Within r2SCAN with a full core hole, an O atom (neighbours Ga at 1.79 Å (which has 4 O), Ga at 1.87 Å (5 O), Zn at 1.91 Å (4 O)) in amorphous InGaZnO4 of low density (5.24 g/cm³) (defect-free, quenched sample 3, 1 eV broadening, energy scale calibrated to ZnO's measured peak) (remark: not checked against measurements; a learned potential made the glass) is found to have an O K-edge absorption cross section at the 1st of 3 peaks of 1.05 Mb, an absolute height of the 2nd of 3 peaks in the oxygen K-edge absorption spectrum of 1.16 Mb and an absolute height of the 3rd of 3 oxygen K-edge absorption peaks of 0.43 Mb.